DFT results

| Crystal | Space group | System | Functional | Remark | Result |
|---|---|---|---|---|---|
| amorphous InGaZnO_x (In/Ga/Zn molar ratio 1/3/2) | - | In atom (bonded to 5 O; 3.72 Å from the defect) at an O vacancy holding one H (charge -1; as H on metal; the missing O was bonded to 2 In, 1 Ga and 1 Zn; nearest metals Ga at 1.8 Å, In at 1.9 Å, Zn at 2.6 Å, In at 3.0 Å and Ga at 3.6 Å) | LAK on r2SCAN geometries | such values missed their lab check, which had only other elements; a learned potential made the glass; it may ionize in a larger cell; metals trap two of the electrons, and in HSE06 such forms are almost never as stable as charge +1 | ¹¹⁵In quadrupolar coupling constant C_Q -291 MHz |
| neutral Sc atom interacting with a neutral Zr atom in vacuum | - | lowest state found, head-on (180° c.m. scattering), c.m. energies | scalar-relativistic PBE0 | not checked against measurements | apsis of the collision at 1000 eV 0.569 Å; apsis of the collision at 3000 eV 0.3899 Å |
| m-hafnium oxide | - | W-for-Hf substitution (W_Hf), charge -1, spin 3/2, about C1 symmetry, nucleus: O with 3 Hf at 2.12 to 2.26 Å and 1 W at 2.22 Å, 2.22 Å from the atom with the most spin | r2SCAN on HSE06 geometries | - | oxygen-17 quadrupole coupling constant (QCC) -1.04 MHz; site spin magnetisation (Voronoi-cell integration) 0.079 electrons |
| dissociation of adsorbed H2O into OH* and H* on Al-terminated θ-CuAl2(001) | - | - | r2SCAN+rVV10//rev-vdW-DF2 | the same calculation in rev-vdW-DF2 missed its lab check | forward barrier E_a,fwd, referenced to the adsorbed reactant 0.34 eV; transition-state energy relative to the gas-phase reactant -0.36 eV |
| amorphous InGaZnO_x (In/Ga/Zn molar ratio 2/2/1) | - | O atom (bonded to 3 In and 1 Ga; 3.99 Å from the defect) at interstitial H (charge +1; as a hydroxyl; nearest metals In at 2.6 Å, In at 2.8 Å, In at 2.9 Å, In at 3.0 Å and Ga at 3.1 Å) | HSE06 on r2SCAN geometries | such values missed their lab check; a learned potential made the glass | oxygen-17 quadrupolar coupling C_Q -3.69 MHz |
| hydroxylated α-quartz SiO2(0001) (9.7 geminal silanols/nm²) | - | ordered monolayer of the aminosilane C22H49NSi (O-H* + R-SiMe2(NMe2) → O-SiMe2R* + HNMe2, R = octadecyl), Γ = 2.44 molecules nm⁻², 2/cell | r2SCAN+rVV10 on rev-vdW-DF2 geometries | not checked against measurements | ΔE_rxn per molecule (vs uncoated surface + gas, negative if favourable) -1.78 eV |
| twin boundary on (023) in the C54 phase of TiSi2 | - | a shortest, c longest | PBEsol | not checked against measurements | GB energy 1.674 J m⁻² |
| solid Ti(C5H4SiMe3)(C7H7) (C5H4SiMe3 has SMILES C[Si](C)(C)c1cc[cH-]c1, C7H7 has SMILES C1=CC=C[CH-]C=C1) | - | molecular crystal, space group P21/c, 4 formula units per primitive cell, hypothetical packing copied from the Zr analogue | rev-vdW-DF2 | this method missed its lab check on differences between like compounds; this functional's sublimation energies depend on the pseudopotentials | static energy of sublimation ΔE_sub, phonons and molecular vibrations excluded 112.1 kJ mol⁻¹; solid-to-gas enthalpy change at 298 K 106.6 kJ mol⁻¹; E(unrelaxed isolated molecule) − E(crystal per molecule) 115.0 kJ mol⁻¹; conformational energy change from the in-crystal to the relaxed gas-phase geometry -3.0 kJ mol⁻¹ |
| diamond cubic silicon | No. 227 | Ga-N pair (Ga_Si–N_Si), charge 0, atom: N with 3 Si at 1.87 to 1.88 Å, part of the defect | PBEsol ΔSCF on r2SCAN geometries | such values missed their lab check; one k-point can split like atoms by about 0.3 eV | N 1s XPS chemical shift vs. N on the Si site (q = -1) 0.82 eV |
| amorphous InGaZnO_x (In/Ga/Zn molar ratio 4/2/3) | - | O atom (bonded to 3 In at 2.08 to 2.09 Å), sample 3, generated by quenching, no defect introduced | LAK on r2SCAN geometries | such values missed their lab check; a learned potential made the glass | oxygen-17 quadrupolar coupling C_Q 3.68 MHz |
| gas-phase dissociative ionization e⁻ + Ti(SMe)4 → Ti(SMe)3 + SMe⁺ + 2 e⁻ | - | - | B2GP-PLYP-D3(BJ)//ωB97X-D3(BJ) | not checked against measurements | 0 K thermochemical limit for the reaction 12.53 eV |
| Cu/GaAs(110) (single adatom, bare surface) | - | - | transition-state theory on r2SCAN+rVV10 | this method missed its lab check on barriers; the adatom is metastable, as it's lower once it enters or rearranges the surface | adatom hop rate per path along the easy diffusion direction at 25 °C 1.9e+10 s⁻¹; adatom hop rate per path along the easy diffusion direction at 100 °C 4.9e+10 s⁻¹ |
| single-layer HfSe2 stacked on single-layer GaSe in the parallel AbbA BcA arrangement | - | sites labeled bottom to top, uppercase for anions and lowercase for cations, strained to the same lattice parameter | optB86b-vdW | not checked against measurements | theoretical bandgap energy 0.6 eV |
| reaction RuOF4(g) + 4/3 BH3(g) → Ru(s) + 4/3 BF3(g) + H2(g) + H2O(g) | - | - | ωB97M(2) with measured sublimation enthalpies | the same calculation in ωB97M-V missed its lab check | enthalpy of reaction at 298 K -11.31 eV |
| fcc Rh Σ9 (114)[1-10] symmetric tilt GB | - | - | PBEsol | not checked against measurements | separation energy 4.74 J m⁻² |
| SiO2 on the Si3N4 substrate in model 2 | - | Si dangling bond (backed by three N) (charge +1; 2.5 Å into the amorphous Si3N4 from the interface; nearest its centre are Si at 0.0 Å, N at 1.7 Å and N at 1.7 Å) in a stack | PBEsol on HSE06 geometries | atoms' shifts narrowly missed their lab check; one small model of the interface | defect-induced O 1s core-level binding-energy shift without final-state effects, for an individual atom 3.7 Å from the defect centre 0.55 eV |